DFT results

PBE0-D3(BJ)/SMD//B3LYP-D4 gives the aqueous cleavage of the Al-N bond of AlCl2(H2O)-NH2 (a cluster model of AlN) by water (3 further explicit waters, in pure water, hydrolysis) (remark: this method missed its lab check; includes the metal's uptake of water; the metal may hold too few waters) a Gibbs energy of the reactant complex relative to the separated reactants (25 °C) of 2.8 kJ/mol, a Gibbs energy of the transition state relative to the separated reactants (Al-N breaks, 25 °C) of 32.2 kJ/mol and a Gibbs energy of the product complex relative to the separated reactants (25 °C) of -22.4 kJ/mol.